First-principles data

compound; space group; case; functional; remark; result
Sb migration along the fcc Rh Σ11 (113)[11̄0] symmetric tilt GB; -; -; PBEsol; the same calculation in r2SCAN missed its lab check; "activation energy Q for diffusion parallel to [11̄0], incl. any defect formation 2.46 eV; activation energy Q for diffusion parallel to [332̄], incl. any defect formation 3.37 eV; activation energy difference relative to bulk diffusion, along the easiest direction -1.24 eV; lowest grain-boundary diffusion activation energy relative to bulk, including the segregation energy -1.59 eV"
cubic Si; Fd3̄m, no. 227; substitutional Nb on the Si site at the interstitial-type Frank partial dislocation, Burgers vector 1/3⟨111⟩, line along ⟨110⟩, fault plane (111), core structure: 5/7 ring, with every atom fourfold, one defect per 15.4 Å of line; r2SCAN; this method missed its lab check; "segregation energy to the dislocation with EF at VBM + 0.16 eV, sign chosen so that positive means attraction 2.13 eV; segregation energy to the dislocation with EF at VBM + 0.42 eV, sign chosen so that positive means attraction 2.14 eV"
gaseous LaPhCl2; -; name: dichloro(phenyl)lanthanum; binary-encounter-Bethe (BEB) theory on Hartree-Fock orbitals with an ωB97M-V threshold; not checked against measurements; "10 eV total electron ionisation (EI) cross-section 0.337 Å²; 12 eV total electron ionisation (EI) cross-section 1.41 Å²; 15 eV total electron ionisation (EI) cross-section 4.63 Å²; 20 eV total electron ionisation (EI) cross-section 9.93 Å²; 30 eV total electron ionisation (EI) cross-section 16.9 Å²; 50 eV total electron ionisation (EI) cross-section 22.8 Å²"
α-quartz SiO₂; P3₂21, no. 154; (Cuᵢ–B_Si) defect complex, charge 0, atom: Cu with 4 O at 2.00 to 2.41 Å and 1 B at 2.59 Å, part of the defect; r2SCAN ΔSCF; such values missed their lab check, which had only other elements; "Cu 2p core-level binding energy shift relative to interstitial Cu in charge state +1 -1.61 eV; initial-state contribution to the Cu 2p core-level shift relative to interstitial Cu in charge state +1 -1.63 eV; core-hole screening contribution to the Cu 2p binding-energy shift with respect to the copper interstitial with charge +1 0.02 eV"
4H-SiC; P63mc; Si on C's site next to interstitial O, on the quasi-cubic site of C, net spin 1 μB at charge +1 and 0 μB at charge 0; HISS; "one charge is never the lowest (negative U); from an extrapolated curve; such barriers missed their lab check, and real ones can be far lower"; classical activation energy for hole capture at charge 0, from the CC diagram 0.17 eV
reaction C2H4* → 2 CH2* on Si-terminated PtSi(011) (axes b < a < c) precovered with 15.8 Si per nm²; -; in-plane cell area 1.58 nm²; harmonic transition-state theory on optB88-vdW//rev-vdW-DF2; "the same calculation in rev-vdW-DF2 missed its lab check on clean surfaces' barriers; the surface itself rearranges; the layer rearranges into a higher form than its reference, and a lower one may exist; the barrier may be too high, as the path starts above the reactants' lowest state; the search may have missed a lower arrangement of the layer"; "log10 of the rate constant of the forward reaction in s⁻¹ at 200 °C -11.7; log10 of the rate constant of the forward reaction in s⁻¹ at 300 °C -7.2; log10 of the rate constant of the forward reaction in s⁻¹ at 400 °C -4.0"
F_O in amorphous Ga-Zn oxide (Ga:Zn = 1:5); -; -; DD-PBE0; "a learned potential made the glass; not checked against measurements"; standard deviation σ of the site-resolved reaction energies for filling oxygen vacancies of charge 0 from ½F₂ to give defects of charge +1 with the Fermi level at the bottom of the conduction band 0.34 eV
amorphous phase of In-Ga-Zn-O with 1:1:4 cation stoichiometry; -; "Zn atom (neighbours O at 1.90, 1.95, 2.02 and 2.41 Å; nearest metal Zn at 2.74 Å; 3.15 Å from the defect) at an O vacancy with one H 2.2 Å away (charge 0; as H on metal; the missing O was bonded to 4 Zn; the metals nearest to the vacant site are Zn at 1.5 Å, Zn at 2.3 Å, Zn at 2.9 Å, Zn at 3.1 Å and Zn at 3.2 Å)"; LAK on r2SCAN geometries; "not checked against measurements; a learned potential made the glass; it may ionize in a larger cell; the isotropic part lacks core polarization; this form is never the stable one in HSE06"; "isotropic ⁶⁷Zn hyperfine coupling constant 25.2 MHz; smallest-magnitude principal component of the zinc-67 hyperfine interaction 20.7 MHz; ⁶⁷Zn hyperfine principal value (intermediate in magnitude) 25.4 MHz; ⁶⁷Zn hyperfine principal value (largest in magnitude) 29.4 MHz"
shorted capacitor of wurtzite Al0.67Sc0.33N (0001) on Pt(111) and under Hf-ended HfN(111); -; 8 cation planes thick, ordered alloy with zigzag chains of the rarer cation, fcc Pt and rock-salt HfN strained to fit the film, abrupt single-domain model, at the top electrode; PBEsol on r2SCAN+rVV10 geometries; "the same calculation in r2SCAN+rVV10 missed its lab check; a band edge may be pinned at the Fermi level; includes any change in the interface's bonding"; switching-induced shift of the electron injection barrier (P away from minus toward the electrode) 0.52 eV
amorphous In-Ga-Zn oxide (In:Ga:Zn = 3:1:1); -; "O atom (bonded to 1 In and 3 Zn; 2.96 Å from the defect) at an O vacancy with one H 3.6 Å away (charge -1; as H on metal; the missing O was bonded to 2 In and 1 Zn; the metals nearest to the vacant site are In at 1.6 Å, In at 2.1 Å, In at 2.2 Å, Zn at 2.6 Å and Zn at 3.1 Å)"; r2SCAN; "such values missed their lab check; a learned potential made the glass; it may ionize in a larger cell; metals trap two of the electrons, and in HSE06 such forms are almost never as stable as charge +1"; "¹⁷O C_Q -3.44 MHz; quadrupolar asymmetry parameter ηQ 0.28"
iridium at the coincidence-lattice interface of copper (111) with the nitrogen-terminated (111) face of TiN; -; substitutional at the most loosely packed Cu site, 0.66 nm² per solute, 4:3 supercell matching, rotation 30°, in-plane strain in TiN of -2.4% and -2.4%; r2SCAN; "not checked against measurements; an idealized interface, with no sites tried inside the TiN"; ΔE_seg (bulk Cu substitutional reference, negative = exothermic segregation) 0.02 eV
Ge; -; (Oᵢ–Fᵢ) defect complex, at the measured lattice, charge +1, Cs symmetry, local vibrational mode: the 3rd highest of 4, mainly a stretch of Ge-F; r2SCAN; -; "proportion of the vibrational mode's kinetic energy localised on the fluorine of the defect 0.81; kinetic energy fraction of the mode localized on a Ge neighbor at 1.76 Å from the defect O 0.10; proportion of the vibrational mode's kinetic energy localised on the oxygen of the defect 0.06; kinetic energy fraction of the mode localized on a Ge neighbor at 1.82 Å from the defect O 0.02; angle between ⟨110⟩ and the displacement of the defect F atom 14 degrees"
gaseous Ir(OH); -; name: hydroxoiridium; binary-encounter-Bethe (BEB) theory on G0W0 levels//ωB97X-D3(BJ); not checked against measurements; "maximum total ionisation cross section by electron impact 9.65 Å²; peak position of the electron-impact ionization cross section 72 eV"
bare Ir(111); -; "band of the Ir-C stretch of CH2 bonded to C and Ir (mixed with the skeletal bend at CH2 bonded to two C; one mode per cell) at the reacting site after the step Ru(EtCp)2 → C14H17Ru* + H* (Ru(EtCp)2 dissociates at a C-H bond of an ethyl's CH3), 1.0 nm² cell"; r2SCAN+rVV10; the product may have lower forms; "mean length of the bonds involved in the stretch 2.129 Å; axial component of the bond's Cartesian interatomic force constant 6.7 eV/Å²; weight of the assigned motion in the band 37 %"
N on Si's site near the interface of nitrided SiO2 on Si(001); -; 2.6 Å into the Si from interface 1; HSE06; "one site in one model; shallow levels aren't counted; includes a wider rearrangement of the stack; its rebonding leaves an atom further out short of a bond"; "q(EF = E_VBM), Si 1 e; stable charge state with the Fermi level at the conduction band minimum of Si -1 e"
gas-phase silylation Co(tmeda)Cl2 + SiH2Cl2 → Co(SiHCl2)(tmeda)Cl + HCl; -; tmeda: tetramethylethylenediamine; r2SCAN-D4//ωB97X-D3(BJ); not checked against measurements; heat of reaction ΔH at 298 K 104.5 kJ mol⁻¹
extra Ni atom in borophosphosilicate glass at a 3:2:14 ratio of B to P to Si; -; electron chemical potential at midgap; DD-PBE0 on r2SCAN geometries; "not checked against measurements; the glass is a bond-switching model"; most stable charge state 1 e
Al(dmap) adsorbed on Al/Cu-terminated θ-CuAl2(101); -; dmap: 1-dimethylamino-2-propoxide; r2SCAN+rVV10//rev-vdW-DF2; the same calculation in rev-vdW-DF2 missed its lab check; E_f [Al(s)/CH₄(g)/H₂O(g)/NH₃(g)/H₂(g) references] 2.29 eV
amorphous gallium-zinc oxide (5:1 Ga:Zn); -; "O atom (bonded to 2 Ga and 1 Zn; to 2 Ga and 2 Zn without the defect; 2.49 Å from the defect) at an O vacancy holding one H (charge +1; as H on metal; the missing O was bonded to 3 Ga; nearest metals Ga at 1.6 Å, Ga at 2.0 Å, Ga at 3.0 Å, Ga at 3.1 Å and Zn at 3.3 Å)"; r2SCAN; "such values missed their lab check; a learned potential made the glass; includes a lasting rearrangement of the glass"; "¹⁷O C_Q 4.94 MHz; quadrupolar asymmetry parameter ηQ 0.43"
interstitial Sn in amorphous ZrO₂; -; charge state +4, averaged over cells; PBEsol on r2SCAN geometries; "not checked against measurements; a learned potential made the glass; a saddle is unconfirmed; a lower path may be missing"; migration barrier over 10 Å from the lowest-energy site 4.34 eV
amorphous phase of In-Ga-Zn-O with 2:3:1 cation stoichiometry; -; "O atom (bonded to 2 In and 2 Ga; to 1 In and 2 Ga without the defect; 3.95 Å from the defect) at an O vacancy (charge 0; the missing O was bonded to 2 In, 1 Ga and 1 Zn; nearest metals Zn at 1.4 Å, In at 1.8 Å, In at 2.3 Å, Ga at 2.7 Å and Ga at 3.8 Å)"; r2SCAN; "such values missed their lab check; a learned potential made the glass"; "¹⁷O C_Q 3.31 MHz; quadrupolar asymmetry parameter ηQ 0.64"
unsupported 6-cation-layer (001) slab cleaved from ferroelectric o-Hf₀.₅Zr₀.₅O₂ (Pca21); -; polar axis c, Hf and Zr in alternate planes, 1×2 cell, with 2 × (OH⁻ added on the positive face and H⁺ added on the negative face), doped with 1 N for O and 1 F for O per 53 Å² cell, dopants in the middle layers; LDA on r2SCAN+rVV10 geometries; "not checked against measurements; sensitive to the arrangement of H; its sign can depend on which middle layer the dopants took"; vacuum-level offset of the doped film minus that of the undoped film (positively polarized surface relative to negatively polarized surface) -0.22 eV
Zn and Zr co-doped wurtzite GaN (8.33% and 8.33% of cation sites, respectively); -; (0001) film, +2% biaxial strain, Ga₄₀Zn₄Zr₄N₄₈ SQS cell, homogeneous polarization switching via the h-BN-like structure; HSE06 on r2SCAN+rVV10 geometries; -; calculated band-gap energy (at the transition state) 2.60 eV
amorphous In-Ga-Zn oxide (In:Ga:Zn = 3:1:2); -; "Zn atom (neighbours O at 1.96, 1.96 and 1.97 Å; H at 1.62 Å; nearest metal Ga at 2.91 Å; 1.62 Å from the defect) at an O vacancy holding two H (charge 0; as two H on metals; the missing O was bonded to 1 In and 2 Zn; nearest metals Zn at 2.0 Å, In at 2.0 Å, Zn at 2.3 Å, In at 3.2 Å and Ga at 3.5 Å)"; LAK ΔSCF on r2SCAN geometries; "not checked against measurements; a learned potential made the glass"; zinc 2p core-level binding energy minus its mean value in the film without defects -0.04 eV
interstitial H atom in the vicinity of the a-HfO₂/a-SiO₂ interface; -; z = 4.0 Å into a-HfO₂ (z = 0 at interface 1), nearest bonded atoms 1 O at q = +2 and 3 Hf at q = -1; HSE06; "one site in one model; a metastable level; the H stays a proton, with its electrons on the stack's own atoms; its depth differs with its charge; this method missed its lab check; includes rebonding"; "optical (vertical) transition level ε_opt(-1→0) with respect to the valence band maximum of amorphous HfO₂ 0.36 eV; lattice relaxation energy following the vertical -1 → 0 transition 2.04 eV; configuration-coordinate difference ΔQ between the 0 and -1 charge states 16.8 amu^½ Å"
amorphous In-Ga-Zn oxide (In:Ga:Zn = 2:2:1); -; "metal with a share of the trapped electrons at interstitial H (charge -1; with two electrons trapped on metals)"; r2SCAN ΔSCF; "not checked against measurements; a learned potential made the glass; without the cell's charged background, about 0.2 eV higher per unit of positive charge; some sites may ionize in a larger cell; some sites aren't minima in HSE06; some sites include a lasting rearrangement of the glass; most sites are probably less stable than at charge +1"; "mean shift in In 3d core-electron binding energy (ΔCEBE) across 40 sites where the atom is indium, measured from that element's average in the defect-free film -0.39 eV; minimum In 3d core-level binding-energy shift over 40 In sites (relative to the In mean in the defect-free film) -0.88 eV; In 3d core-level binding energy shift relative to the In average in the defect-free film (maximum over 40 sites where the atom is In) 0.04 eV"
CHCHCHCHCH* + O* → CHCHCHCHC* + OH* on Pt(111); -; -; harmonic transition-state theory on rev-vdW-DF2; this method missed its lab check on barriers; "log10 of the forward rate constant in s⁻¹ at 200 °C, per site at unit coverages 0.8; log10 of the forward rate constant in s⁻¹ at 300 °C, per site at unit coverages 3.0; log10 of the forward rate constant in s⁻¹ at 400 °C, per site at unit coverages 4.5; log10 of the reverse rate coefficient in s⁻¹ per surface site at 300 °C, for unit coverages of the reacting species 1.9"
gallium arsenide GaAs; -; (Hᵢ–N_As) defect complex, charge 0, spin 1/2, about C3v symmetry, nucleus: Ga with 4 As at 2.44 to 2.45 Å, 3.9 Å from the atom with the most spin, mean of 3 alike; r2SCAN on HSE06 geometries; -; integrated spin magnetization in the atom's Voronoi volume 0.025 electrons
interstitial O near the interface of HfO2/SiO2 on Si0.5Ge0.5(001) strained to Si; -; 0.8 Å into the amorphous SiO2 from interface 1, the upper (001) face of Si0.5Ge0.5 against SiO2, bonded to 2 Si at charge 0, bonded to 2 Si at charge -2, Fermi level at the VBM of Si0.5Ge0.5, against O2 molecules; HISS; "one site in one model; its rebonding leaves an atom further out short of a bond; not converged with the cell's size; not checked against measurements"; "defect formation energy in charge state 0 -2.18 eV; defect formation energy in charge state -1 -1.51 eV"
SiO₂-on-Si₃N₄ structure; -; "Si atom (bonded to 3 O at 1.63 to 1.65 Å and 1 N at 1.71 Å; 0.0 Å from the defect's centre; 1.0 Å into the amorphous Si3N4 from the interface) at a regular Si atom (as a self-trapping site) (charge -2; 1.0 Å into the amorphous Si3N4 from the interface) in a stack"; r2SCAN ΔSCF on HSE06 geometries; "atoms' shifts narrowly missed their lab check; one small model of the interface; a lower structure may be missing; the frozen core made Si's shifts 12% too large in test molecules"; core-level shift (CLS) of Si 2p from its mean binding energy inside the pristine (defect-free) amorphous Si₃N₄ -0.43 eV
SrTiO₃ (perovskite, 8 f.u. cell, 1 Nd in place of Sr, 1 Al in place of Ti); -; single SQS realization, relaxed to zero stress then held at constant strain, P1 symmetry, a ≤ b ≤ c in the pseudocubic frame, monodomain state at 0 K; PBEsol; "the same calculation in r2SCAN+rVV10 missed its lab check; the cell is polar, so this may be a frozen ferroelectric's response; omits the quantum motion that keeps real SrTiO3 non-polar"; "mean static relative permittivity 213; a-axis static dielectric constant 296; b-axis static k value 173; c-axis static κ 169"
amorphous phase of In-Ga-Zn-O with 2:1:1 cation stoichiometry; -; "O atom (bonded to 2 In, 1 Ga and 1 Zn; 3.92 Å from the defect) at interstitial H (charge -1; as a hydroxyl; nearest metals Ga at 2.4 Å, In at 2.5 Å, Ga at 2.7 Å, Zn at 2.7 Å and In at 2.7 Å)"; r2SCAN; "not checked against measurements; a learned potential made the glass; metals trap two of the electrons, and in HSE06 such forms are almost never as stable as charge +1; includes a lasting rearrangement of the glass; without the cell's charged background, about 0.2 eV higher per unit of positive charge; with the core hole its sign may differ"; "initial-state O 1s core-level binding energy shift relative to the O average in the defect-free film -0.26 eV; defect-induced initial-state shift in the O 1s binding energy of the same atom -0.06 eV"